First-principles data

r2SCAN meta-GGA run on gold indium tin antimonide Au4In3Sn2Sb in P3m1, #156 finished: nearest neighbours (Au–In) = 2.78 Å, nearest neighbours (Au–Sn) = 2.79 Å, nearest neighbours (Au–Sb) = 2.98 Å
r2SCAN meta-GGA run on intermetallic HfPd3Au2 in Cmmm, #65 finished: nearest neighbours (Hf–Pd) = 2.81 Å, nearest neighbours (Pd–Au) = 2.81 Å
r2SCAN+rVV10 run on AuZnBi in Cmcm finished: nearest neighbours (Au–Zn) = 2.68 Å, nearest neighbours (Zn–Bi) = 2.97 Å
r2SCAN+rVV10 run on RbCmTe4 in P4/nbm, #125 finished: nearest neighbours (Te–Te) = 2.80 Å, nearest neighbours (Cm–Te) = 3.24 Å, nearest neighbours (Rb–Te) = 3.74 Å
r2SCAN+rVV10 run on C12H14N2O8S2 in P21/c, #14 finished: nearest neighbours (C–H) = 1.08 Å, nearest neighbours (C–N) = 1.35 Å, nearest neighbours (O–S) = 1.45 Å, nearest neighbours (O–O) = 1.48 Å
r2SCAN meta-GGA run on Fe2Rh5Pd in I4/mmm finished: nearest neighbours (Fe–Rh) = 2.68 Å, nearest neighbours (Rh–Pd) = 2.68 Å, nearest neighbours (Rh–Rh) = 2.68 Å
r2SCAN meta-GGA run on intermetallic HfTiMnFe in P4mm, #99 finished: nearest neighbours (Ti–Fe) = 2.60 Å, nearest neighbours (Ti–Mn) = 2.72 Å, nearest neighbours (Hf–Fe) = 2.75 Å
r2SCAN meta-GGA run on intermetallic CsK3Cd2Sn2 in Pm, #6 finished: nearest neighbours (Cd–Sn) = 2.78 Å, nearest neighbours (K–Sn) = 3.72 Å, nearest neighbours (Cs–K) = 3.84 Å, nearest neighbours (K–K) = 3.85 Å
r2SCAN meta-GGA run on MgAg5Sb in P4/mmm finished: nearest neighbours (Ag–Sb) = 2.89 Å, nearest neighbours (Ag–Ag) = 2.91 Å, nearest neighbours (Mg–Ag) = 2.91 Å
r2SCAN meta-GGA run on bismuth iridium sulfide BiIrS in P21/c, #14 finished: nearest neighbours (Ir–S) = 2.41 Å, nearest neighbours (Bi–S) = 2.66 Å
r2SCAN meta-GGA run on barium silver germanide Ba3Ag2Ge4 in C2/m, #12 finished: nearest neighbours (Ge–Ge) = 2.46 Å, nearest neighbours (Ag–Ge) = 2.60 Å, nearest neighbours (Ba–Ge) = 3.54 Å
r2SCAN meta-GGA run on ScCm2TaO7 in Imma, #74 finished: nearest neighbours (Ta–O) = 1.98 Å, nearest neighbours (Sc–O) = 2.10 Å, nearest neighbours (Cm–O) = 2.25 Å